the gas-phase protolysis ReCl5 + HCOOH → Re(HCOO)Cl4 + HCl by ωB97X-D3(BJ) → Δ_rS(298 K, 1 bar) -25.8 J/(mol K), ΔZPE of reaction -10.0 kJ mol⁻¹
the gas-phase protolysis Pt(MeCp)(CH3)3 + HBr → Pt(MeCp)(CH3)2Br + CH4 by ωB97X-D3(BJ) → Δ_rS(298 K, 1 bar) -10.6 J/(mol K), ΔZPE of reaction 8.8 kJ mol⁻¹
ligand-exchange pathway from TaH(CH3O)4 + SiH4 to TaH2(CH3O)3 + SiH3OCH3 in the gas phase by ωB97X-D3(BJ) → Δ_rS(298 K, 1 bar) 37.8 J/(mol K), ΔZPE of reaction 3.2 kJ mol⁻¹
the gas-phase protolysis MoCp2Cl2 + N2H4 → Mo(NH2NH)Cp2Cl + HCl by ωB97X-D3(BJ) → Δ_rS(298 K, 1 bar) -28.1 J/(mol K), ΔZPE of reaction -14.3 kJ mol⁻¹
the gas-phase reaction LaCp2Et → LaCp2 + Et by PBE0-D3(BJ) (remark: not checked against measurements) → ΔS_rxn at 298 K and 1 bar 175 J/(mol K)
homogeneous gas-phase step Ir(Me-amd)(CO)2 + Cl ⟶ Ir(CH3NC(CH2)NCH3)(CO)2 + HCl, with Me-amd = N,N'-dimethylacetamidinate, Me-amd: N,N'-dimethylacetamidinate by ωB97X-D3(BJ) → Δ_rS(298 K, 1 bar) 19.4 J/(mol K), ΔZPE of reaction -17.6 kJ mol⁻¹
gas-phase protolysis Ru(acac)2(CO)2 + N2H4 → Ru(NH2NH)(acac)(CO)2 + Hacac, Hacac: acetylacetone (enol), acac: acetylacetonate by ωB97X-D3(BJ) → Δ_rS(298 K, 1 bar) 26.0 J/(mol K), ΔZPE of reaction 1.2 kJ mol⁻¹
gas-phase ligand exchange Hf(N(CH3)2)4 + AlH(CH3)2 → HfH(N(CH3)2)3 + Al(N(CH3)2)(CH3)2 by ωB97X-D3(BJ) → Δ_rS(298 K, 1 bar) -15.7 J/(mol K), ΔZPE of reaction 6.0 kJ mol⁻¹
gas-phase ligand exchange Ir(EtCp)(CO)2 + Al(CH3)3 → Ir(CH3)(CO)2 + Al(EtCp)(CH3)2 by ωB97X-D3(BJ) → Δ_rS(298 K, 1 bar) 16.3 J/(mol K), ΔZPE of reaction -0.8 kJ mol⁻¹
gas-phase reaction Ni(allyl)Cp + SiH(CH3)3 → NiHCp + Si(CH2CHCH2)(CH3)3 by ωB97X-D3(BJ) → Δ_rS(298 K, 1 bar) 51.2 J/(mol K), ΔZPE of reaction -8.7 kJ mol⁻¹
vapor-phase conversion of WCl6 to W(CH3C(O)O)Cl5 by protonolysis with CH3C(O)OH (byproduct HCl) by ωB97X-D3(BJ) → Δ_rS(298 K, 1 bar) 0.3 J/(mol K), ΔZPE of reaction -13.2 kJ mol⁻¹
ligand-exchange pathway from WH3(O)Cl + SiH4 to WH4(O) + SiH3Cl in the gas phase by ωB97X-D3(BJ) → Δ_rS(298 K, 1 bar) 17.3 J/(mol K), ΔZPE of reaction -1.8 kJ mol⁻¹
the gas-phase protolysis SiF(OCH3)3 + HF → SiF2(OCH3)2 + CH3OH by ωB97X-D3(BJ) → Δ_rS(298 K, 1 bar) 30.7 J/(mol K), ΔZPE of reaction 5.6 kJ mol⁻¹
the gas-phase protolysis InH2Cl + H2 → InH3 + HCl by ωB97X-D3(BJ) → Δ_rS(298 K, 1 bar) 9.3 J/(mol K), ΔZPE of reaction 1.6 kJ mol⁻¹
the gas-phase protolysis Al(N(CH3)2)3 + CH3SH → Al(N(CH3)2)2(CH3S) + HN(CH3)2 by ωB97X-D3(BJ) → Δ_rS(298 K, 1 bar) 20.8 J/(mol K), ΔZPE of reaction 9.7 kJ mol⁻¹
gas-phase reaction Mo(CO)5(PF3) → Mo(CO)4(PF3) + CO by PBE0-D3(BJ) (remark: this method missed its lab check) → ΔS_rxn at 298 K and 1 bar 159 J/(mol K)